Computed values

Task: estimate the a photodiode's simulation (drift-diffusion, with HSE06's gap and AMSET on r²SCAN's bands) result for GeSiO4 (space group P3121) (wavelength: 193, thickness: 2000, diameter: 80, bias: 5, gap: HSE06, bands: semilocal).
Answer: QE (λ = 193 nm) 0.00 % and bandwidth-efficiency product 0.00 GHz